non-crystalline In₀.₅₂Zn₀.₄₈O₁.₂₆
functional: r2SCAN+rVV10
remark: a learned potential made the glass
Cahill-Pohl minimum thermal conductivity at 300 K: 0.89 W/(m·K)
Cahill-Pohl lower limit to the thermal conductivity at high T: 1.0 W/(m·K)
longitudinal acoustic (LA) sound velocity vLA: 4.96 km s⁻¹
transverse sound velocity vt: 2.43 km s⁻¹

non-crystalline La₀.₇₅Mg₀.₂₅OxNy (N/(N+O) = 0.13)
functional: r2SCAN+rVV10
remark: a learned potential made the glass
Cahill-Pohl minimum thermal conductivity at 300 K: 0.74 W/(m·K)
Cahill-Pohl lower limit to the thermal conductivity at high T: 0.81 W/(m·K)
longitudinal acoustic (LA) sound velocity vLA: 4.69 km s⁻¹
transverse sound velocity vt: 2.37 km s⁻¹